We ran r²SCAN+rVV10 on monoclinic ScAl3N4(010) [wurtzite (11-20)]/rhombohedral Al4C3(0001) and found that its work per unit area to separate the interface into two free surfaces is 1.49 J/m2, its shortest interatomic distance across the interface is 1.90 Å and its interface dipole potential step ΔV is 0.108 eV.